compound & space group & theory & formation energy [eV per atom] \\
\hline
double perovskite AgTlCs$_2$Br$_6$ & - & DFT-r2SCAN & -1.22 \\
hexagonal NbTi$_5$ & P$\bar{6}$2m & DFT-r2SCAN & 0.04 \\